Si(100)-(2×1) with Br-saturated dimers (1 Br on each dimer Si), recoil ejection of Br from the surface, 1.18 nm² slab at 0 K, outermost Br with 1 bond to substrate Si, launched at 4.879 eV along the outward normal, single run by r2SCAN molecular dynamics => force on bromine directed back towards the surface at 16.14 fs 2.34 eV/Å, force on bromine directed back towards the surface at 34.81 fs 2.22 eV/Å, force on bromine directed back towards the surface at 53.45 fs 1.98 eV/Å, force on bromine directed back towards the surface at 81.28 fs 1.41 eV/Å, force on bromine directed back towards the surface at 121.02 fs 0.35 eV/Å
initially bare monoclinic HfO2(-111), then modified (O replaced by 2 Br: 0.8 per nm²), recoil ejection of Br from the surface, single trajectory, Br bonded to 2 Hf atoms of the slab and 0.20 Å lower than the highest atom, given 5.881 eV of kinetic energy along the outward normal, 1.31 nm² supercell, T = 0 K by r2SCAN molecular dynamics (remark: the fragment may still share charge with the slab where its flight was stopped) => force on bromine directed back towards the surface at 14.98 fs 1.80 eV/Å, force on bromine directed back towards the surface at 30.81 fs 1.82 eV/Å, force on bromine directed back towards the surface at 45.37 fs 1.54 eV/Å, force on bromine directed back towards the surface at 63.37 fs 1.22 eV/Å, force on bromine directed back towards the surface at 84.37 fs 0.90 eV/Å, force on bromine directed back towards the surface at 105.37 fs 0.68 eV/Å